Computed values

Al₂O₃, Al primary knock-on atom (PKA), corundum, PKA CN = 6 (O), N = 190 atoms, T = 0 K, impulse ~3° off [0001̄] and 61° off a PKA→ligand vector, impact parameter b = 0.2 Å for the Al atom 3.8 Å ahead / r2SCAN molecular dynamics (remark: this method missed its lab check in oxides; from the kinematics of one head-on collision with a free atom) / E_min of H ions to transfer Ed (any surviving defect): 108 eV / E_min of He ions to transfer Ed (any surviving defect): 33.3 eV / E_min of B ions to transfer Ed (any surviving defect): 18.4 eV / E_min of F ions to transfer Ed (any surviving defect): 15.5 eV / E_min of Ar ions to transfer Ed (any surviving defect): 15.6 eV / E_min of As ions to transfer Ed (any surviving defect): 19.3 eV
Si2N2O, recoiling N atom, sinoite structure, axes c < b < a, bonded to 3 Si, 200-atom cell at 0 K, kicked along [0.24 -0.08 -1], 35° from pointing at a bonded neighbour, on a line that passes 1.0 Å from the Si atom 1.4 Å ahead / r2SCAN molecular dynamics (remark: this method missed its lab check in oxides; from the kinematics of one head-on collision with a free atom) / E_min of H ions to transfer Ed (any surviving defect): 78.6 eV / E_min of He ions to transfer Ed (any surviving defect): 28.5 eV / E_min of B ions to transfer Ed (any surviving defect): 20.0 eV / E_min of F ions to transfer Ed (any surviving defect): 20.2 eV / E_min of Ar ions to transfer Ed (any surviving defect): 25.6 eV / E_min of As ions to transfer Ed (any surviving defect): 37.1 eV